Computed values

cubic AlAuHf (F-43m) | r2SCAN with spin–orbit coupling | valence-band spin splitting 86 meV | spin-splitting energy ΔE (CB) 9 meV | conduction band spin splitting parameter αc 0.31 eV Å
orthorhombic Ag2KF3 (Cmc2_1) | r2SCAN with spin–orbit coupling | valence-band spin splitting 0.00 meV | spin-splitting energy ΔE (CB) 0.00 meV
monoclinic C9H4S4 (C2/c) | r2SCAN with spin–orbit coupling | valence-band spin splitting 0.00 meV | spin-splitting coefficient αVB 0.00 eV Å | spin-splitting energy ΔE (CB) 0.00 meV | conduction band spin splitting parameter αc 0.00 eV Å
orthorhombic BaF2 | r2SCAN with spin–orbit coupling | valence-band spin splitting 0.00 meV | spin-splitting coefficient αVB 0.00 eV Å | spin-splitting energy ΔE (CB) 0.00 meV | conduction band spin splitting parameter αc 0.00 eV Å
Ag2TeF6 (P42/mnm) | r2SCAN with spin–orbit coupling | valence-band spin splitting 0.00 meV | spin-splitting coefficient αVB 0.00 eV Å | spin-splitting energy ΔE (CB) 0.00 meV | conduction band spin splitting parameter αc 0.00 eV Å
monoclinic AlK2P2S7 (C2/m) | r2SCAN with spin–orbit coupling | valence-band spin splitting 0.00 meV | spin-splitting coefficient αVB 0.00 eV Å | spin-splitting energy ΔE (CB) 0.00 meV | conduction band spin splitting parameter αc 0.00 eV Å
Ca3CoScO6 (R-3c) | r2SCAN with spin–orbit coupling | valence-band spin splitting 0.00 meV | spin-splitting coefficient αVB 0.00 eV Å | spin-splitting energy ΔE (CB) 0.00 meV | conduction band spin splitting parameter αc 0.00 eV Å
monoclinic YSbO4 (P2_1/c) | r2SCAN with spin–orbit coupling | valence-band spin splitting 0.00 meV | spin-splitting coefficient αVB 0.00 eV Å | spin-splitting energy ΔE (CB) 0.00 meV | conduction band spin splitting parameter αc 0.00 eV Å
hexagonal CdCaPH (P6_3mc) | r2SCAN with spin–orbit coupling | valence-band spin splitting 24 meV | spin-splitting energy ΔE (CB) 0.00 meV | conduction band spin splitting parameter αc 0.09 eV Å
RbKIn2Cl8 (I-4) | r2SCAN with spin–orbit coupling | valence-band spin splitting 0.00 meV | spin-splitting energy ΔE (CB) 0.00 meV
orthorhombic PtLa2O4 (Cmce) | r2SCAN with spin–orbit coupling | valence-band spin splitting 0.00 meV | spin-splitting coefficient αVB 0.00 eV Å | spin-splitting energy ΔE (CB) 0.00 meV | conduction band spin splitting parameter αc 0.00 eV Å
triclinic Na3GaP2O8 (P-1) | r2SCAN with spin–orbit coupling | valence-band spin splitting 0.00 meV | spin-splitting coefficient αVB 0.00 eV Å | spin-splitting energy ΔE (CB) 0.00 meV | conduction band spin splitting parameter αc 0.00 eV Å
monoclinic Ga2Ag2SeS3 (C2) | r2SCAN with spin–orbit coupling | valence-band spin splitting 4 meV | spin-splitting coefficient αVB 0.13 eV Å | spin-splitting energy ΔE (CB) 0.00 meV | conduction band spin splitting parameter αc 0.11 eV Å
CaAcReO6 (P312) | r2SCAN with spin–orbit coupling | valence-band spin splitting 4 meV | spin-splitting coefficient αVB 0.10 eV Å | spin-splitting energy ΔE (CB) 5 meV | conduction band spin splitting parameter αc 0.10 eV Å
Sr6AsP2N (P21/c) | r2SCAN with spin–orbit coupling | valence-band spin splitting 0.00 meV | spin-splitting coefficient αVB 0.00 eV Å | spin-splitting energy ΔE (CB) 0.00 meV | conduction band spin splitting parameter αc 0.00 eV Å
monoclinic InScLa2O6 (P2_1/c) | r2SCAN with spin–orbit coupling | valence-band spin splitting 0.00 meV | spin-splitting coefficient αVB 0.00 eV Å | spin-splitting energy ΔE (CB) 0.00 meV | conduction band spin splitting parameter αc 0.00 eV Å
orthorhombic TiPbO3 (Imma) | r2SCAN with spin–orbit coupling | valence-band spin splitting 0.00 meV | spin-splitting coefficient αVB 0.00 eV Å | spin-splitting energy ΔE (CB) 0.00 meV | conduction band spin splitting parameter αc 0.00 eV Å
KGeBr3 (P21/m) | r2SCAN with spin–orbit coupling | valence-band spin splitting 0.00 meV | spin-splitting coefficient αVB 0.00 eV Å | spin-splitting energy ΔE (CB) 0.00 meV | conduction band spin splitting parameter αc 0.00 eV Å
triclinic SnRb2Se2S (P-1) | r2SCAN with spin–orbit coupling | valence-band spin splitting 0.00 meV | spin-splitting coefficient αVB 0.00 eV Å | spin-splitting energy ΔE (CB) 0.00 meV | conduction band spin splitting parameter αc 0.00 eV Å
cubic SnIrMgSc (F-43m) | r2SCAN with spin–orbit coupling | valence-band spin splitting 12 meV | spin-splitting energy ΔE (CB) 0.00 meV | conduction band spin splitting parameter αc 0.06 eV Å
SrCd(SeO3)2 (P21/c) | r2SCAN with spin–orbit coupling | valence-band spin splitting 0.00 meV | spin-splitting coefficient αVB 0.00 eV Å | spin-splitting energy ΔE (CB) 0.00 meV | conduction band spin splitting parameter αc 0.00 eV Å
Ba2SrAl2P4 (C2/m) | r2SCAN with spin–orbit coupling | valence-band spin splitting 0.00 meV | spin-splitting coefficient αVB 0.00 eV Å | spin-splitting energy ΔE (CB) 0.00 meV | conduction band spin splitting parameter αc 0.00 eV Å
monoclinic AgBSe2 (C2/m) | r2SCAN with spin–orbit coupling | valence-band spin splitting 0.00 meV | spin-splitting coefficient αVB 0.00 eV Å | spin-splitting energy ΔE (CB) 0.00 meV | conduction band spin splitting parameter αc 0.00 eV Å
PtGeSe3 (C2/m) | r2SCAN with spin–orbit coupling | valence-band spin splitting 0.00 meV | spin-splitting coefficient αVB 0.00 eV Å | spin-splitting energy ΔE (CB) 0.00 meV | conduction band spin splitting parameter αc 0.00 eV Å
monoclinic W4Zn3MgO16 (P2) | r2SCAN with spin–orbit coupling | valence-band spin splitting 0.00 meV | spin-splitting energy ΔE (CB) 0.00 meV
CH6N2 (P21/c) | r2SCAN with spin–orbit coupling | valence-band spin splitting 0.00 meV | spin-splitting coefficient αVB 0.00 eV Å | spin-splitting energy ΔE (CB) 0.00 meV | conduction band spin splitting parameter αc 0.00 eV Å
LuAsP4 (P21/m) | r2SCAN with spin–orbit coupling | valence-band spin splitting 0.00 meV | spin-splitting coefficient αVB 0.00 eV Å | spin-splitting energy ΔE (CB) 0.00 meV | conduction band spin splitting parameter αc 0.00 eV Å
tetragonal BiMgSrF (P4/nmm) | r2SCAN with spin–orbit coupling | valence-band spin splitting 0.00 meV | spin-splitting coefficient αVB 0.00 eV Å | spin-splitting energy ΔE (CB) 0.00 meV | conduction band spin splitting parameter αc 0.00 eV Å
Tl3Y2ScS6 (C2/m) | r2SCAN with spin–orbit coupling | valence-band spin splitting 0.00 meV | spin-splitting coefficient αVB 0.00 eV Å | spin-splitting energy ΔE (CB) 0.00 meV | conduction band spin splitting parameter αc 0.00 eV Å
palmierite-type V2Sr3O8 | r2SCAN with spin–orbit coupling | valence-band spin splitting 0.00 meV | spin-splitting coefficient αVB 0.00 eV Å | spin-splitting energy ΔE (CB) 0.00 meV | conduction band spin splitting parameter αc 0.00 eV Å
CsK2AgO (P4/mmm) | r2SCAN with spin–orbit coupling | valence-band spin splitting 0.00 meV | spin-splitting coefficient αVB 0.00 eV Å | spin-splitting energy ΔE (CB) 0.00 meV | conduction band spin splitting parameter αc 0.00 eV Å
rhombohedral PaLiSb2S6 (R3) | r2SCAN with spin–orbit coupling | valence-band spin splitting 13 meV | spin-splitting coefficient αVB 0.25 eV Å | spin-splitting energy ΔE (CB) 120 meV | conduction band spin splitting parameter αc 0.63 eV Å